Simulation summary

| Formula | Symmetry | Case | Theory | Result | measured |
|---|---|---|---|---|---|
| ordered Ga0.5Al0.5P | P3m1 | at 6 GPa | r2SCAN | a-axis length 3.775 Å; unit cell dimension c 12.45 Å; calculated density 3.431 g/cm3; nearest-neighbor distance averaged over all atoms 2.317 Å; shortest Al–neighbor distance in the first coordination shell 2.316 Å; longest Al bond length in the first coordination shell 2.329 Å | - |
| Ni2PdIn3 | Cmmm | - | r2SCAN | a-axis length 5.413 Å; b-axis lattice constant 9.217 Å; unit cell dimension c 4.379 Å; calculated density 8.639 g/cm3; nearest-neighbor distance averaged over all atoms 2.659 Å; shortest Pd–neighbor distance in the first coordination shell 2.672 Å | - |
| WMo3Te8 | Pm | at 4 GPa | PBE+D3(BJ) | a-axis length 6.246 Å; b-axis lattice constant 3.421 Å; unit cell dimension c 12.81 Å; calculated density 9.092 g/cm3; nearest-neighbor distance averaged over all atoms 2.706 Å; shortest W–neighbor distance in the first coordination shell 2.686 Å | - |
| AuC6 | P6/mmm | - | PBEsol | a-axis length 4.253 Å; unit cell dimension c 5.483 Å; calculated density 5.201 g/cm3; nearest-neighbor distance averaged over all atoms 1.653 Å | - |
| Mn2FeTe3 | R-3c | at 2 GPa | PBEsol | a-axis length 6.982 Å; unit cell dimension c 15.24 Å; calculated density 8.491 g/cm3; nearest-neighbor distance averaged over all atoms 2.588 Å; shortest Te–neighbor distance in the first coordination shell 2.641 Å; longest Te bond length in the first coordination shell 2.669 Å | - |
| ordered In0.5Ga1.5O3 | Cm | +1.2% biaxial strain in the (100) plane | PBE | a-axis length 12.35 Å; b-axis lattice constant 3.202 Å; unit cell dimension c 6.221 Å; calculated density 5.874 g/cm3; nearest-neighbor distance averaged over all atoms 1.935 Å; shortest O–neighbor distance in the first coordination shell 1.864 Å | - |
| NbTi3Si2Ge2 | Pmmm | -2% uniaxial strain along [001] | r2SCAN | a-axis length 3.669 Å; b-axis lattice constant 4.618 Å; unit cell dimension c 7.331 Å; calculated density 5.856 g/cm3; nearest-neighbor distance averaged over all atoms 2.586 Å; shortest Ti–neighbor distance in the first coordination shell 2.568 Å | - |
| Ag2CoV2O7 | P-421m | - | PBE+U | a-axis length 8.541 Å; unit cell dimension c 5.227 Å | - |
| YNbO4 | P21/c | -2.4% uniaxial strain along [001] | PBE | a-axis length 5.836 Å; b-axis lattice constant 5.077 Å; unit cell dimension c 5.687 Å; calculated density 5.143 g/cm3; nearest-neighbor distance averaged over all atoms 2.018 Å; shortest Nb–neighbor distance in the first coordination shell 1.949 Å | unstrained YNbO4 (C2/c): density 5.52 g/cm³ |
| PbCdS2 | I4/mcm | at 1.5 GPa | r2SCAN | a-axis length 7.215 Å; unit cell dimension c 6.824 Å; calculated density 7.175 g/cm3; nearest-neighbor distance averaged over all atoms 2.714 Å; shortest S–neighbor distance in the first coordination shell 2.576 Å; longest S bond length in the first coordination shell 2.576 Å | - |
| defect chalcopyrite CdGa2S4 | I-4 | - | PBE | a-axis length 5.642 Å; unit cell dimension c 10.43 Å; calculated density 3.802 g/cm3; nearest-neighbor distance averaged over all atoms 2.359 Å | a = 5.577, c = 10.08 Å (defect chalcopyrite, 298 K), density 4.03 g/cm³ (defect chalcopyrite) |
| ordered Sn2.25Si0.75O4 | C222 | +3% biaxial strain in the (001) plane | r2SCAN | a-axis length 12.11 Å; b-axis lattice constant 12.34 Å; unit cell dimension c 5.672 Å; calculated density 5.522 g/cm3; nearest-neighbor distance averaged over all atoms 1.920 Å; shortest Si–neighbor distance in the first coordination shell 1.793 Å | - |
| LaMn2Li3 | P6/mmm | +1.2% uniaxial strain along [1-100] | PBEsol | a-axis length 5.211 Å; unit cell dimension c 4.859 Å; calculated density 3.952 g/cm3; nearest-neighbor distance averaged over all atoms 2.739 Å; shortest La–neighbor distance in the first coordination shell 2.994 Å; longest La bond length in the first coordination shell 2.999 Å | - |
| ordered TiTa0.5Nb0.5W2 | P2/m | - | PBEsol | a-axis length 2.770 Å; b-axis lattice constant 8.971 Å; unit cell dimension c 5.254 Å; calculated density 14.26 g/cm3; nearest-neighbor distance averaged over all atoms 2.731 Å; β (conventional cell) 99.87 degrees | - |
| Sr2IrCrO6 | P4/mmm | - | PBE+U | a-axis length 3.943 Å; unit cell dimension c 8.006 Å | - |
| PbHfNP | - | freestanding sheet | PBE | a-axis length 3.535 Å; nearest-neighbor distance averaged over all atoms 2.406 Å; vertical distance between the top and bottom atoms 4.274 Å; shortest P–neighbor distance in the first coordination shell 2.703 Å; longest P bond length in the first coordination shell 2.838 Å | - |
| Li8VO5F | P63 | - | PBE+U | a-axis length 5.629 Å; unit cell dimension c 10.86 Å | - |
| MgS2 | R-3m | - | PBEsol | a-axis length 3.930 Å; unit cell dimension c 13.61 Å; calculated density 2.419 g/cm3; nearest-neighbor distance averaged over all atoms 2.252 Å | - |
| α-Li3N | - | - | PBE | a-axis length 3.634 Å; unit cell dimension c 3.869 Å; calculated density 1.307 g/cm3; nearest-neighbor distance averaged over all atoms 2.016 Å | a = 3.648, c = 3.875 Å (α), density 1.27 g/cm³ (hexagonal, 298 K) |
| Ba2SrTi3O9 | P4mm | -1.2% biaxial strain in the (001) plane | PBEsol | a-axis length 3.898 Å; unit cell dimension c 12.22 Å; calculated density 5.812 g/cm3; nearest-neighbor distance averaged over all atoms 2.064 Å; shortest Ti–neighbor distance in the first coordination shell 1.814 Å; longest Ti bond length in the first coordination shell 2.295 Å | - |
| ScGaN2 | R-3m | +0.5% biaxial strain in the (10-10) plane | PBE | a-axis length 3.137 Å; unit cell dimension c 15.03 Å; calculated density 5.529 g/cm3; nearest-neighbor distance averaged over all atoms 2.174 Å; shortest N–neighbor distance in the first coordination shell 2.158 Å; longest N bond length in the first coordination shell 2.234 Å | - |
| La2PtTiO6 | P4/mmm | at 6 GPa | PBEsol | a-axis length 4.020 Å; calculated density 8.372 g/cm3; nearest-neighbor distance averaged over all atoms 2.098 Å; Pt-site bond length averaged over the 6 nearest neighbours 1.988 Å | - |
| NaMn2F6 | P321 | - | PBE+U | a-axis length 9.273 Å; unit cell dimension c 4.803 Å | - |
| LuFeC4 | I4/mmm | - | PBE | a-axis length 7.167 Å; unit cell dimension c 8.364 Å | - |